Calculated properties

- a-Ga-Zn-O (cation ratio Ga:Zn = 5:1), H atom (of a hydroxyl; nearest O at 0.981 and 2.06 Å; its O has Ga at 1.84 Å (which has 4 O), Zn at 2.08 Å (4 O)) at interstitial H (charge +1; as a hydroxyl; nearest metals Ga at 2.4 Å, Zn at 2.5 Å, Ga at 3.0 Å, Ga at 3.1 Å and Ga at 3.2 Å): r2SCAN (remark: such values missed their lab check, which had only other elements; a learned potential made the glass) ²H quadrupolar coupling constant (C_Q) 0.250 MHz, asymmetry parameter of the nuclear quadrupole interaction 0.05